Simulation summary

Compound & Symmetry & System & Method & Remark & Result \\
\hline
bare TiN(100) surface & - & reaction [C5H4N]* + Hf(NMe2)4 → NMe2* + [C5H4N]Hf(NMe2)3* (Hf(NMe2)4 = tetrakis(dimethylamido)hafnium) at a full inhibitor layer of pyridine (bound by pyridine → C5H4N* + ½ H2; 4.5 per nm²), A = 1.78 nm², P = 10 Pa & transition-state theory on rev-vdW-DF2//r2SCAN+rVV10 & not checked against measurements; from a constrained structure, not a true saddle; with estimated vibrations & Arrhenius activation energy of the reaction from the adsorbed state at 250 °C 5.90 eV; log10 of the forward rate constant from the adsorbed state (s⁻¹) at 250 °C -49.0; lg of the reactive collision probability at the surface at 250 °C -63.7 \\
CHC(O)CHCO* dissociation into OCCHCO* and CH* on Co(0001) & - & - & optB88-vdW//rev-vdW-DF2 & not checked against measurements & energy change of the surface reaction, each species adsorbed on its own -0.33 eV \\
gas-phase dissociative ionization e⁻ + HfCp2H2 → HfCp2H⁺ + H + 2 e⁻ & - & - & r2SCAN-D4//ωB97X-D3(BJ) & not checked against measurements & thermochemical reaction threshold ΔE(0 K) 8.83 eV \\
RuTi & Pm$\bar{3}$m & interstitial H atom, ground-state configuration, H adjacent to 2 Ru and 2 Ti, H$_{2}$ gas as the H reservoir & RPBE on rescaled r2SCAN geometries & not checked against measurements & solution energy E$_{sol}$ excluding zero-point energy 0.61 eV; solution energy including r2SCAN zero-point energy 0.71 eV \\
Pt & Fm-3m & in shear on (111) along [-1-12], other stresses relaxed & r2SCAN meta-GGA & this method missed its lab check; a lower, probably false magnetic state was set aside; sensitive to the electronic smearing; in r2SCAN an instability sets in before the peak & theoretical strength in shear τ$_{th}$ (first local maximum of the Cauchy stress) 4.05 GPa; normalized ideal shear strength τ$_{max}$/G 0.089 \\
bare GaAs(110) surface & - & C atom (bonded to 2 H, C and S) of intact adsorbed EtSH, adsorbate coverage of 0.74 per nm² & r2SCAN+rVV10 & - & carbon–hydrogen bond length 1.09 angstrom; bond length d(C-C) 1.52 angstrom; carbon–sulfur bond length 1.83 angstrom; height above the topmost non-hydrogen atom of the adsorbate-free surface 2.8 angstrom \\
reduced-density amorphous InGaZnO$_{4}$ (ρ = 4.75 g cm⁻³) & - & O atom (neighbours Ga at 1.83 Å (which has 4 O), Zn at 1.98 Å (4 O), In at 2.18 Å (3 O); 3.72 Å from the defect) at an O vacancy (charge 0; the missing O was bonded to 3 In; nearest metals In at 1.9 Å, In at 2.0 Å, In at 3.0 Å, Zn at 3.3 Å and In at 3.6 Å), 1 eV line broadening, absolute energy scale set by the measured peak of ZnO & r2SCAN with a full core hole & such values missed their lab check; a learned potential made the glass & leading-edge position of the O K-edge XAS at σ$_{abs}$ = 0.25 Mb 531.32 eV; centre of gravity of the oxygen K-edge X-ray absorption spectrum over 528–548 eV 538.31 eV; energy position of peak 1 of 3 in the O K-edge X-ray absorption near-edge structure 533.9 eV; energy of the 2nd of 3 maxima in the oxygen K-edge X-ray absorption spectrum 536.4 eV; E$_{peak}$ (O K-edge absorption, peak 3 of 3) 542.6 eV \\
In-Zn-O in the amorphous phase (In:Zn at. ratio 1:2) & - & O atom (bonded to 2 In and 2 Zn; 4.00 Å from the defect) at interstitial H (charge -1; as H on metal; nearest metals In at 1.9 Å, In at 1.9 Å, In at 3.1 Å, Zn at 3.1 Å and Zn at 3.2 Å) & r2SCAN meta-GGA & such values missed their lab check; a learned potential made the glass; usually not the lowest form at this charge & ¹⁷O quadrupolar coupling constant C_Q -1.37 MHz; electric-field-gradient (EFG) asymmetry η 0.41 \\
a 5-layer stack of BN in Ab Bc Ab Ba Ac stacking & - & sites lettered from the bottom, anions in capitals & rev-vdW-DF2 with spin-orbit coupling & not checked against measurements & calculated band-gap energy 4.28 eV \\
neutral Si atom interacting with a neutral Pd atom in vacuum & - & lowest-energy electronic solution found, vs. two non-interacting atoms & scalar-relativistic Hartree-Fock & not checked against measurements & energy relative to the separated atoms at R = 0.2 Å 11502.9 eV; energy relative to the separated atoms at R = 0.25 Å 7056.4 eV; energy relative to the separated atoms at R = 0.3 Å 4654.6 eV; energy relative to the separated atoms at R = 0.35 Å 3248.1 eV; energy relative to the separated atoms at R = 0.4 Å 2301.8 eV; energy relative to the separated atoms at R = 0.45 Å 1646.0 eV \\
TiN(111)/orthorhombic Hf$_{0.5}$Zr$_{0.5}$O$_{2}$/TiN(111) stack & - & O atom (bonded to 2 Hf at 1.99 to 2.10 Å and 1 Zr at 2.13 Å; 3.6 Å into the orthorhombic Hf0.5Zr0.5O2 from the electrode's outer plane that the polarization points away from) in a stack & PBEsol ΔSCF on r2SCAN geometries & atoms' shifts narrowly missed their lab check; one small model of the interface; the stack's own moments are left out; the oxide's binding energies are probably too high & O 1s core-electron binding energy (CEBE) from the Fermi level, with one-line calibration to experiment 531.55 eV \\
Yb-substituted polar orthorhombic Hf$_{0.5}$Zr$_{0.5}$O$_{2}$ with Yb on 12.5% of cation sites and 3.12% of the O sites vacant to compensate it & - & fully relaxed, single Hf$_{14}$Zr$_{14}$Yb$_{4}$O$_{62}$ SQS & DFT (PBEsol) & not checked against measurements & mean high-frequency relative permittivity 5.15 \\
amorphous indium gallium zinc oxide with an atomic ratio of In:Ga:Zn = 5:1:6 & - & Ga atom (bonded to 4 O; 2.54 Å from the defect) at an O vacancy (charge +2; the missing O was bonded to 2 In and 1 Ga; nearest metals In at 2.2 Å, Ga at 2.5 Å, Zn at 3.2 Å, Zn at 3.3 Å and In at 3.3 Å) & r2SCAN meta-GGA & such values missed their lab check; a learned potential made the glass; includes a lasting rearrangement of the glass & C_Q (e²qQ/h) of ⁷¹Ga 25.1 MHz; electric-field-gradient (EFG) asymmetry η 0.65 \\
an isolated pair of neutral Ne and Ru atoms & - & lowest electronic state found, spin-unrestricted & scalar-relativistic r2SCAN & - & total spin squared ⟨S²⟩ at an interatomic distance of 0.5 Å 2.21; total spin squared ⟨S²⟩ at an interatomic distance of 0.6 Å 2.16; total spin squared ⟨S²⟩ at an interatomic distance of 0.7 Å 2.10; total spin squared ⟨S²⟩ at an interatomic distance of 0.8 Å 2.01; total spin squared ⟨S²⟩ at an interatomic distance of 0.9 Å 2.02; total spin squared ⟨S²⟩ at an interatomic distance of 1 Å 2.03 \\
substitutional Ir at a site 4.4 Å below the W(110) surface & - & - & RPBE on rescaled rev-vdW-DF2 geometries & the same calculation in rev-vdW-DF2 missed its lab check on pure metals & substitutional formation energy E$_{form}$ (Ir supplied by solid iridium, W removed to solid tungsten) 0.70 eV \\
C$_{2}$H$_{6}$_ad → 2 CH$_{3}$_ad on Ru(10$\bar{1}$1) & - & - & RPBE//rev-vdW-DF2 & only an estimate, as no saddle converged; the reactant is unbound in this method, so this means little & forward barrier E$_{a}$,fwd, referenced to the adsorbed reactant 2.08 eV \\
the reaction SiBr2I2* → SiBrI2* + Br* on Si-terminated C49-TiSi2(021) (axes a < c < b) & - & - & harmonic transition-state theory on rev-vdW-DF2 & this method missed its lab check on barriers; the surface itself rearranges; an adsorbate has partly split; the path may rise further; only an estimate, as no saddle converged & log10 of the site-normalized backward rate constant in s⁻¹ at unit coverages, 300 °C -2.4 \\
amorphous SiOC (9 at.% C, no H, modeled as Si$_{42}$C$_{10}$O$_{64}$) & - & one Kr atom, static structure, most stable location in one simulation box, center-to-nearest-atom distance in undisturbed glass: 3.48 Å, shortest contact: Kr···O 3.49 Å & r2SCAN+rVV10 & the glass is a bond-switching model & net charge on the Kr atom by Bader partitioning 0.01 e; max. atomic displ. (host atoms) 0.01 angstrom; strain energy E$_{strain}$ of the host glass 0.00 eV \\
subsurface F_i beneath Ni/Si-terminated NiSi(111) & - & axes b < a < c, the most weakly bound atom of an adsorbed layer of 5.2 F atoms/nm² (4 per cell), with the others left on the surface, most stable site 2.15 to 4.3 Å deep & rev-vdW-DF2 & - & F vib. freq. (fixed host, min. of 3 modes) 162 1/cm; F local vibrational mode (LVM) frequency, middle of three, host frozen 263 1/cm; frequency ν of the stiffest of the three localized F modes with the host held fixed 493 1/cm \\
self-adsorbed atomic Cu on Cu(111) & - & simulation cell of 0.9 nm² in the surface plane & rev-vdW-DF2 & not checked against measurements; lies above a mixture of thinner and denser layers in rev-vdW-DF2 & mean energy of formation per adsorbate from Cu(s) at 4.4 per nm² 0.51 eV; mean energy of formation per adsorbate from Cu(s) at 6.7 per nm² 0.42 eV; mean energy of formation per adsorbate from Cu(s) at 8.9 per nm² 0.30 eV; mean energy of formation per adsorbate from Cu(s) at 11.1 per nm² 0.24 eV; mean energy of formation per adsorbate from Cu(s) at 13.3 per nm² 0.16 eV; mean energy of formation per adsorbate from Cu(s) at 15.5 per nm² 0.09 eV \\
Ga-Zn-O in the amorphous phase (Ga:Zn at. ratio 1:1) & - & Zn atom (bonded to 4 O; 3.50 Å from the defect) at an O vacancy holding one H (charge +1; as H on metal; the missing O was bonded to 3 Ga; nearest metals Ga at 1.7 Å, Ga at 2.0 Å, Ga at 2.7 Å, Zn at 3.2 Å and Zn at 3.2 Å) & HSE06 on r2SCAN geometries & such values missed their lab check; a learned potential made the glass & ⁶⁷Zn quadrupolar coupling constant C_Q 16.6 MHz \\
GaN & P63mc & S on N's site at the threading mixed (a+c) dislocation, Burgers vector 1/3⟨11-23⟩, line along [0001], glide plane (1-100), lowest core structure found, one defect per 10.4 Å of line & HSE06 on r2SCAN geometries & the same calculation in r2SCAN missed its lab check in Si; may not be converged with the cell's size; the clean core glided as it trapped holes & E$_{b}$ to the dislocation (E$_{b}$ > 0 attractive), E$_{F}$ − E$_{VBM}$ = 1 eV 1.99 eV; E$_{b}$ to the dislocation (E$_{b}$ > 0 attractive), E$_{F}$ − E$_{VBM}$ = 2.79 eV 3.42 eV \\
gaseous NH2SiH2OSiH2OH & - & - & ωB97X-D3(BJ) & - & dipole moment 2.98 D \\
gaseous TeCl(SH)⁻ & - & doublet, anion of: chloro(sulfanyl)tellurium & ωB97X-D3(BJ) & - & tellurium–chlorine distance 2.688 angstrom; tellurium–sulfur distance 2.485 angstrom; θ(Cl–Te–S) 159 degrees \\